Calculated properties

Task: estimate the DFT (PBEsol) result for TlNa2 (C2221, #20) (after r2SCAN structural relaxation, unit cell with a < c < b).
Answer: ρλ along the a axis at constant λ 106 ×10⁻¹⁶ Ω m², ρ₀λ product along b (constant mean free path approximation) 120 ×10⁻¹⁶ Ω m², product of bulk resistivity and electron mean free path for current along c, with constant mean free path 115 ×10⁻¹⁶ Ω m² and resistivity times electron mean free path (same λ for all states, from the directional mean of the conductivity) 113 ×10⁻¹⁶ Ω m²

Task: estimate the HSE06//r2SCAN+rVV10 result for the removal of one surface atom as GeCl(g) on dimerized Si0.5Ge0.5(100) (2×1) with one Cl at each end of every dimer, after O adsorption at an areal density of 13.1 atoms per nm² (in-plane supercell area: 1.23 nm2) (remark: not checked against measurements; a rebuilt layer, which a real surface needn't reach; an upper bound; its electronic state is in doubt; one random arrangement of the alloy).
Answer: lowest removal energy found among the sites, with any ligands supplied by the surface 4.89 eV

Task: estimate the ωB97X-D3(BJ) result for gaseous InHF⁺ (singlet, cation of: fluorohydridoindium).
Answer: In partial atomic charge (Hirshfeld) 1.19 e, H partial atomic charge (Hirshfeld) 0.04 e and F partial atomic charge (Hirshfeld) -0.24 e

Q: What does r2SCAN meta-GGA give for an O atom (bonded to 3 In; 3.20 Å from the defect) at interstitial H (charge +1; as a hydroxyl; nearest metals In at 2.7 Å, In at 2.7 Å, In at 2.8 Å, In at 3.2 Å and Ga at 3.4 Å) in non-crystalline In–Ga–Zn oxide with [In]:[Ga]:[Zn] = 2:1:1 (remark: such values missed their lab check; a learned potential made the glass)?
A: The C_Q (e²qQ/h) of ¹⁷O is 3.78 MHz and the η (EFG) is 0.30.

Q: What does LAK on r2SCAN geometries give for a Zn atom (bonded to 3 O at 1.91 to 1.95 Å) in amorphous In-Zn oxide (In:Zn = 1:3) (defect-free, quenched sample 3) (remark: such values missed their lab check; a learned potential made the glass)?
A: The nuclear quadrupole coupling constant C_Q of ⁶⁷Zn is 46.5 MHz.

Q: What does r2SCAN+rVV10 give for (Sc, Ta) co-doped SrTiO3 perovskite (1 Sc and 1 Ta on Ti sites per 4 f.u.) (relaxed to zero stress, lowest-energy configuration sampled, SG P1) (remark: not checked against measurements; its symmetry isn't settled)?
A: The average bond length at the Sr sites is 2.734 angstrom, the min. Sr bond length is 2.554 angstrom, the effective number of nearest neighbors around Sr is 10.5, the Δr_max(Sr) from the ideal site is 0.10 angstrom, the average bond length at the Ti sites is 1.953 angstrom and the min. Ti bond length is 1.889 angstrom.

Q: What does r2SCAN on HSE06 geometries give for a substitutional Mg impurity at the Si site adjacent to a N vacancy in β-trisilicon tetranitride (P63/m, #176) (defect charge -2, S = 1/2, N position (3 × Si, d_avg = 1.73 Å), ~Cs point symmetry)?
A: The N↑ − N↓ summed over all Mg atoms is 0.08 electrons, the N↑ − N↓ summed over all N atoms is 0.27 electrons and the N↑ − N↓ summed over all Si atoms is 0.65 electrons.

Task: estimate the PBEsol (partly with r2SCAN force constants) + T-matrix and Boltzmann transport result for a substitutional Pt impurity at the C site in 4H-carborundum (P63mc, #186) (polytype 4H, cubic (k) C site, charge state +2, N_def = 1E20 cm^-3, direction-averaged, carrier scattering of phonons omitted) (remark: the same calculation in r2SCAN missed its lab check on dopants that give free carriers; from a small supercell, whose images affect the defect strongly).
Answer: κ_lat at room temperature with the defects modeled as pure mass disorder 124 W/m·K

Task: estimate the ωB97M-V//ωB97X-D3(BJ) result for the reactant complex of the gas-phase protolysis Cu(acac)2 + N2H4 → Cu(NH2NH)(acac) + Hacac (doublet; Hacac: acetylacetone (enol), acac: acetylacetonate) (remark: not checked against measurements).
Answer: relative enthalpy ΔH at 298 K (isolated reactants taken as zero) -45.9 kJ mol⁻¹

Task: estimate the transition-state theory on rev-vdW-DF2//r2SCAN+rVV10 result for the reaction Mo(cht)(CO)3 → Mo(cht)(CO)2* + CO* (Mo(cht)(CO)3 = tricarbonyl(cycloheptatriene)molybdenum) on W(110) (clean surface) (1.13 nm² supercell, gas pressure 10 Pa) (remark: this method missed its lab check on sticking probabilities; the adsorbed molecule has a nearly broken bond; the product can fall back, so it assumes a further step that takes 1 s; with estimated vibrations).
Answer: log10 of the site-normalised net rate (s⁻¹) at 150 °C, parallel reactions not considered 3.1, log10 of the site-normalised net rate (s⁻¹) at 250 °C, parallel reactions not considered 2.4, log10 of the site-normalised net rate (s⁻¹) at 350 °C, parallel reactions not considered 1.9 and log10 of the site-normalised net rate (s⁻¹) at 450 °C, parallel reactions not considered 1.5

Q: What does r2SCAN meta-GGA give for an O atom (bonded to 2 In, 1 Ga and 1 Zn; to 1 In, 1 Ga and 1 Zn without the defect; 2.72 Å from the defect) at interstitial H (charge -1; as H on metal; nearest metals Zn at 1.8 Å, In at 1.8 Å, In at 2.6 Å, In at 3.2 Å and Ga at 3.3 Å) in amorphous InGaZnO4 (remark: not checked against measurements; a learned potential made the glass; usually not the lowest form at this charge; includes a lasting rearrangement of the glass; without the cell's charged background, about 0.2 eV higher per unit of positive charge; with the core hole its sign may differ)?
A: The O 1s binding energy shift without final-state effects, relative to the O average in the defect-free film is -0.27 eV and the change in the atom's initial-state O 1s binding energy on introducing the defect is -0.32 eV.

Q: What does LDA on r2SCAN+rVV10 geometries give for a free-standing (100) slab of nonpolar orthorhombic (Pbcn) ZrO2 with 6 cation layers (1 adsorbed H2O per face per 29 Å² surface unit cell, indices based on a 5.0 × 5.6 × 5.2 Å unit cell) (remark: not checked against measurements; the Pbcn crystal isn't quite a minimum; sensitive to the arrangement of H)?
A: The magnitude of the vacuum-level offset between the two faces is 0.00 eV.

Task: estimate the r2SCAN ΔSCF on r2SCAN+rVV10 geometries result for a surface Mo atom (bonded to H and 10 Mo, and to C of the adsorbate; level with the adsorbate-free surface's top heavy atom) beside intact adsorbed (benzene)(1,3-cyclohexadiene)ruthenium on bare Mo(110) (coverage 0.89 per nm²) (remark: its lab check passed, but had no case like this; partly dissociated, with a bond stretched by over 18%).
Answer: Mo 3d5/2 BE (vs. EF, one-point calibration to experiment) 227.80 eV, Mo 3d5/2 CLS relative to the substrate component -0.10 eV, ΔBE_initial(Mo 3d5/2) vs. substrate peak 0.01 eV and final-state term of ΔEB(Mo 3d5/2) relative to the substrate peak -0.11 eV

Q: What does scalar-relativistic r2SCAN give for an isolated pair of neutral Ni and Tc atoms (lowest electronic state found, spin-unrestricted)?
A: The N↑ − N↓ at 1.3 Å separation is 3, the N↑ − N↓ at 1.4 Å separation is 3, the N↑ − N↓ at 1.5 Å separation is 3, the N↑ − N↓ at 1.6 Å separation is 5, the N↑ − N↓ at 1.8 Å separation is 5 and the N↑ − N↓ at 2 Å separation is 5.

Task: estimate the HSE06 ΔSCF on r2SCAN+rVV10 geometries result for a C atom (bonded to 2 H, C and Al; one of 3 alike) of intact adsorbed AlEt3 on amorphous SiO2 with a surface OH density of 4.1 nm⁻² (surface coverage 0.69 nm⁻²) (remark: not checked against measurements; one small patch, and a learned potential made the glass; the surface is metastable, as it has a lower form; at best metastable, as a reacted form is lower).
Answer: C 1s BE shift from C bound to 2 H, C and Al in gas-phase TEAl -0.96 eV

Q: What does ωB97M-V//ωB97X-D3(BJ) give for dissociative electron capture by gaseous TaCl2Br3 to give TaClBr3 + Cl⁻ (remark: not checked against measurements)?
A: The reaction threshold energy from thermochemistry at 0 K is -0.16 eV.

Q: What does harmonic transition-state theory on r2SCAN+rVV10//rev-vdW-DF2 give for the reaction CO* → C* + O* on Al-terminated θ-CuAl2(001) precovered with 10.9 O per nm² (periodic surface cell of 1.46 square nanometres) (remark: the same calculation in rev-vdW-DF2 missed its lab check on clean surfaces' barriers; the surface itself rearranges; the layer rearranges into a higher form than its reference, and a lower one may exist; the layer has a lower arrangement that the search missed; the saddle has no imaginary mode on a rigid slab; may include a further rebuilding of the surface; the saddle is mainly another motion than the bond's breaking)?
A: The log10 kb (s⁻¹ per site, unit coverages) at 300 °C is -17.7.

Q: What does a collision-limit estimate on ωB97M-V//PBE0-D3(BJ) give for the gas-phase reaction PdCl2(tmeda) → PdCl2 + tmeda (tmeda: tetramethylethylenediamine) (remark: not checked against measurements; unsure, as CCSD(T) disagrees; spin-orbit coupling is treated only roughly)?
A: The log10 of the upper-bound first-order rate constant (s⁻¹) in the high-pressure limit at 200 °C is -14.8, the log10 of the upper-bound first-order rate constant (s⁻¹) in the high-pressure limit at 300 °C is -8.7 and the log10 of the upper-bound first-order rate constant (s⁻¹) in the high-pressure limit at 400 °C is -4.5.

Q: What does harmonic transition-state theory on rev-vdW-DF2 give for HCOOH(ads) → CHOH(ads) + O(ads) on Rh(111) at a CO precoverage of 9.9 nm⁻² (periodic surface cell of 1.01 square nanometres) (remark: this method missed its lab check on clean surfaces' barriers; the barrier may be too high, as the path starts above the reactants' lowest state)?
A: The 200 °C forward rate constant, log10(k/s⁻¹) is -8.8, the 300 °C forward rate constant, log10(k/s⁻¹) is -5.2, the 400 °C forward rate constant, log10(k/s⁻¹) is -2.7, the log10 kb (s⁻¹ per site, unit coverages) at 300 °C is 4.9 and the log10 of the reactive uptake coefficient at 300 °C, excluding site blocking by the layer is -14.9.

Q: What does r2SCAN+rVV10 give for the reaction N-AlEt2* + H → N-AlEt* + C2H6 (ligand's removal by a hydrogen atom; following N-H* + AlEt3 → N-AlEt2* + C2H6; the grafted Al is bonded to one N and one NH2 of the surface) on AlN(10-10) with Al-NH2 and N-H surface groups, one on each top Al and N atom (0.93 nm² simulation cell)?
A: The Bader charge on the reacting Al atom in the transition state is 2.38 e, the Bader charge on the reacting C atom in the transition state is -0.55 e and the Bader charge on the reacting H atom in the transition state is -0.22 e.

Q: What does r2SCAN-D4//PBE0-D3(BJ) give for the gas-phase reaction CH3CH(CH3)CHC(CH3)CH3 → Hdmpd + H2 (Hdmpd: 2,4-dimethyl-1,3-pentadiene) (remark: the same calculation in ωB97M-V missed its lab check on main-group barriers)?
A: The one-step enthalpy of activation, 298 K is 238.0 kJ mol⁻¹.

Q: What does r2SCAN meta-GGA give for an O atom (bonded to 1 Ga and 3 Zn; 3.66 Å from the defect) at interstitial H (charge +1; as a hydroxyl; nearest metals Zn at 2.2 Å, Zn at 2.4 Å, Ga at 2.4 Å, Zn at 2.5 Å and Zn at 2.5 Å) in amorphous In-Ga-Zn oxide (In:Ga:Zn = 1:3:2) (remark: not checked against measurements; a learned potential made the glass; without the cell's charged background, about 0.2 eV higher per unit of positive charge; with the core hole its sign may differ)?
A: The O 1s binding energy shift without final-state effects, relative to the O average in the defect-free film is 0.43 eV and the change in the atom's initial-state O 1s binding energy on introducing the defect is 0.03 eV.

Q: What does rev-vdW-DF2 give for the reaction dmbd* → CH3C(CH2)C(CH2)CH2* + H* on Ru(10-15) (dmbd: 2,3-dimethylbutadiene)?
A: The C-H bond length in the transition state (breaking bond) is 1.47 angstrom, the abs(ν_imag) at the TS, rigid slab is 776 cm^-1, the q_ads(TS), net Bader charge is -0.36 e and the ZPE difference between transition state and initial state is -0.14 eV.

Q: What does ωB97X-D3(BJ) give for gaseous SnCl(NH2) (name: amidochlorotin)?
A: The zero-point vibrational energy is 0.712 eV, the lowest harmonic vibrational frequency is 170 cm^-1 and the highest harmonic vibrational frequency is 3700 cm^-1.

Q: What does ωB97M-V/SMD//B3LYP-D4 give for the 2nd TS for B-O cleavage with OH⁻(aq) as the etching species and the B(OH)2-OB(OH)2 cluster standing in for B2O3 (3 further explicit waters, etchant at 1 mol/L, associative path; at this point: B-O breaks)?
A: The B-O WBO (bond to leaving group) is 0.20, the net atomic charge of the boron centre from intrinsic atomic orbitals is 0.93 e and the IAO charge on the leaving O is -0.86 e.

Q: What does DFT (PBEsol) give for a rutile cell of 12 TiO2 formula units with 4 Ti replaced with Al and 2 O atoms removed (one quasi-random cell, stress-free, space group Pm, the ideal rutile cell's axes a ≤ b, single domain at 0 K and fixed strain) (remark: the same calculation in r2SCAN+rVV10 missed its lab check; undoped rutile TiO2 comes out much too soft)?
A: The smallest principal static dielectric constant εs,min is 34.7, the second-largest principal static dielectric constant is 40.9 and the highest principal value of the static permittivity tensor is 50.3.

Task: estimate the rev-vdW-DF2 result for subsurface interstitial F under the Si-terminated C54-TiSi2(111) surface (axes a < b < c, 1.5 F atoms/nm², most stable site up to 2.15 Å deep) (remark: this method missed its lab check on pure metals; the clean surface is partly reconstructed).
Answer: solution energy E_sol of F relative to HF(g) − ½ H2(g) (E_sol < 0 exothermic) 1.77 eV and energy difference ΔE with respect to F at the surface adsorption site 2.94 eV

Q: What does DFT (PBEsol) give for the bcc W(110) / MnP-type PtSi(010) junction (bottom layer named first, 14:3 surface-cell coincidence, residual strain ≤ 1.8%, close-packed rows at 6° to those of the preceding crystal) (remark: the same calculation in r2SCAN missed its lab check; an idealized interface; a lower structure may exist)?
A: The work of adhesion between the lower W and the upper PtSi is 3.96 J/m^2.

Q: What does r2SCAN+rVV10 give for the P21/c monoclinic phase of Hf0.5Zr0.5O2 with Mg dopants at 3.12% of cation sites and charge-neutralizing O vacancies at 1.56% of sites (+2% biaxial strain relative to the polar phase's (111) plane, lowest-energy orientation for this phase, one Zr16Hf15MgO63 SQS cell)?
A: The density is 7.993 g/cm^3 and the effective polar optical phonon frequency is 339 cm^-1.

Task: estimate the optB88-vdW//r2SCAN+rVV10 result for the reaction RuCp2 → C10H9Ru* + H* (by C-H scission, with the H going to the surface's N; RuCp2 = bis(cyclopentadienyl)ruthenium) at a full inhibitor layer of acetylacetone (enol) (bound by Hacac → C5H7O2* + ½ H2; 3.4 per nm²) on pristine (100) surface of TiN (1.78 nm² periodic slab model) (remark: not checked against measurements; from a constrained structure, not a true saddle).
Answer: transition-state energy referenced to the reactants at infinite separation 5.05 eV, transition-state energy relative to the adsorbed state 5.76 eV and shift of the transition-state energy by the inhibitor, inhibited less uninhibited surface, each at its best site 4.74 eV

Task: estimate the rev-vdW-DF2 result for Ni(CH3N(CH3)CH2CHN(CH3)CH3)Cl2 adsorbed on Ni-terminated δ-Ni2Si(100) (axes b < a < c) (remark: this method missed its lab check; some starts fell apart, so it may be short-lived).
Answer: E_f [Ni(s)/CH4(g)/NH3(g)/HCl(g)/H2(g) references] 1.89 eV

Task: estimate the TASK result for a vacant O site near the interface of the HfO2/SiO2 stack on the (001) face of Si (lower Si(001)/a-SiO2 interface (interface 4), 2.6 Å into the a-SiO2, site bonded to 2 Si) (remark: one site in one model; one charge is only metastable; not converged with the cell's size; the same calculation in HSE06 missed its lab check).
Answer: defect level (+2/+1) above EV of silicon -0.82 eV